First-principles data

tetragonal Na<sub>2</sub>ZnSiTe<sub>4</sub> in I-42m, temperature: 900, bands: hse06, doping: 19 by Boltzmann transport at a constant relaxation time (r²SCAN's bands fitted to HSE06's, with spin-orbit coupling) => p-type Seebeck coefficient S (10¹⁹ cm⁻³, 900 K, CRTA) 506 μV K⁻¹, conductivity effective mass m*<sub>c</sub> for 10¹⁹ cm⁻³ p-type doping at 900 K 0.85 m_e, p-type complexity factor N<sub>v</sub>*K* at 900 K and p = 10¹⁹ cm⁻³ 2.9, (S²σ)_max for hole doping (CRTA, τ = 10 fs, T = 900 K) 51.8 μW/(cm K²), p-type PF_max (best axis, 900 K, τ = 10 fs) 53.7 μW/(cm K²), thermoelectric power factor (PF) anisotropy ratio, best/worst axis, with hole doping optimised for the best axis (T = 900 K) 1.1
monoclinic Cu<sub>2</sub>Al<sub>2</sub>SeS<sub>3</sub> in C2, temperature: 900, bands: hse06, doping: 19 by Boltzmann transport at a constant relaxation time (r²SCAN's bands fitted to HSE06's, with spin-orbit coupling) => p-type Seebeck coefficient S (10¹⁹ cm⁻³, 900 K, CRTA) 572 μV K⁻¹, conductivity effective mass m*<sub>c</sub> for 10¹⁹ cm⁻³ p-type doping at 900 K 1.65 m_e, p-type complexity factor N<sub>v</sub>*K* at 900 K and p = 10¹⁹ cm⁻³ 2.3, (S²σ)_max for hole doping (CRTA, τ = 10 fs, T = 900 K) 62.6 μW/(cm K²), p-type PF_max (best axis, 900 K, τ = 10 fs) 70.3 μW/(cm K²), thermoelectric power factor (PF) anisotropy ratio, best/worst axis, with hole doping optimised for the best axis (T = 900 K) 1.2
monoclinic Cd<sub>2</sub>Sn<sub>2</sub>AsP<sub>3</sub> in C2, temperature: 900, bands: hse06, doping: 19 by Boltzmann transport at a constant relaxation time (r²SCAN's bands fitted to HSE06's, with spin-orbit coupling) => p-type Seebeck coefficient S (10¹⁹ cm⁻³, 900 K, CRTA) 460 μV K⁻¹, conductivity effective mass m*<sub>c</sub> for 10¹⁹ cm⁻³ p-type doping at 900 K 0.56 m_e, p-type complexity factor N<sub>v</sub>*K* at 900 K and p = 10¹⁹ cm⁻³ 3.1, (S²σ)_max for hole doping (CRTA, τ = 10 fs, T = 900 K) 62.9 μW/(cm K²), p-type PF_max (best axis, 900 K, τ = 10 fs) 66.6 μW/(cm K²), thermoelectric power factor (PF) anisotropy ratio, best/worst axis, with hole doping optimised for the best axis (T = 900 K) 1.1
tetragonal Zn<sub>2</sub>PbSiAs<sub>4</sub> in I-4, temperature: 900, bands: hse06, doping: 19 by Boltzmann transport at a constant relaxation time (r²SCAN's bands fitted to HSE06's, with spin-orbit coupling) => p-type Seebeck coefficient S (10¹⁹ cm⁻³, 900 K, CRTA) 395 μV K⁻¹, conductivity effective mass m*<sub>c</sub> for 10¹⁹ cm⁻³ p-type doping at 900 K 0.49 m_e, p-type complexity factor N<sub>v</sub>*K* at 900 K and p = 10¹⁹ cm⁻³ 2.2, (S²σ)_max for hole doping (CRTA, τ = 10 fs, T = 900 K) 53.5 μW/(cm K²), p-type PF_max (best axis, 900 K, τ = 10 fs) 53.7 μW/(cm K²), thermoelectric power factor (PF) anisotropy ratio, best/worst axis, with hole doping optimised for the best axis (T = 900 K) 1.0